| Compound | Space group | Method | Cell volume per atom [Å³/atom] |
|---|---|---|---|
| Cs3LiAg2Bi2 | C2/m | r2SCAN | 39.8 |